[r2SCAN+rVV10] InKS2 (R-3m): mass fraction released as S in the first step = 14.7 %
[r²SCAN] KSi (P-43n): calculated density = 1.78 g/cm^3, E_hull (compound itself excluded from the hull) = -124 meV per atom, cohesive energy (E_coh) = 2.90 eV per atom
[HSE] Hg3Cs2Te4 (Pnma): calculated minimum vertical gap between the valence and conduction bands = 1.43 eV
[r2SCAN+D4] ZnTi2 (R3m): atomic volume = 16.4 Å³ per atom
[r²SCAN] CdRbICl2 (P4/mbm): atomic volume = 31.7 Å³ per atom
[rev-vdW-DF2] PaTlOBr4 (C2/m): atomic volume = 30.8 Å³ per atom
[r²SCAN] AlCa2AsO6 (R-3): atomic volume = 10.1 Å³ per atom
[GGA-PBE] IrAlIn6SiO8 (F-43m): calculated minimum vertical gap between the valence and conduction bands = 0.84 eV
[r²SCAN] IrLaSe3 (Pnma): modulus of elasticity in shear = 40 GPa, Young's modulus of elasticity = 103 GPa
[r²SCAN] ScTl2KF6 (I4/m): atomic volume = 18.0 Å³ per atom
[r²SCAN] AlMgLiH6 (P-421m): net magnetization = 0.00 Bohr magnetons per atom
[HSE] LuLiO2 (P21/m): calculated band gap Eg = 5.59 eV
[r2SCAN+rVV10] CrLi3I4Br2 (C2): formation energy from the elements = -1.16 eV per atom
[r²SCAN] ZnBaSbP (P4/nmm): net magnetization = 0.00 Bohr magnetons per atom
[HSE] ZrCsAsS (R3m): calculated minimum vertical gap between the valence and conduction bands = 1.68 eV, calculated density = 5.02 g/cm^3, E_hull (compound itself excluded from the hull) = 117 meV per atom
[r²SCAN] Ca2TlRbF6 (Fm-3m): net magnetization = 0.00 Bohr magnetons per atom
[the Bethe-Salpeter equation (on r2SCAN's bands)] Fr3AlCl6 (P21/m): Eb^BSE (lowest singlet exciton) = 0.789 eV, energy of the first non-dark singlet exciton relative to the lowest singlet = 216 meV, singlet–triplet energy gap ΔEST = 126.1 meV
[DD-r2SCANH with spin-orbit coupling] WTaNaO6 (R3): smallest vertical gap relative to the band gap Eg, both from DD-r2SCANH = 0.03 eV
[GGA-PBE] NiLaSi (I41md): formation energy from the elements = -0.72 eV per atom
[rev-vdW-DF2] Cu3Ba2O4Br2 (I4/mmm): calculated band gap Eg = 0.00 eV
[HSE] Hf5Bi2S13 (R-3m): calculated band gap Eg = 1.09 eV
[GGA-PBE] Cs4AuSb (I41/amd): net magnetization = 0.00 Bohr magnetons per atom
[r²SCAN] SnPd (Fm-3m): calculated density = 9.03 g/cm^3, cohesive energy (E_coh) = 3.90 eV per atom, DOS(EF) = 0.487 per eV per atom
[GGA-PBE] Lu3Se2SI3 (Pmmn): atomic volume = 38.9 Å³ per atom